First-principles data

Ti-Zn-Al compound Ti2ZnAl (P4/mmm), (110)-oriented surface, 7.9 Å film / DFT (PBEsol) / density of states within about 0.2 eV of the Fermi level: 1.171 states/eV per atom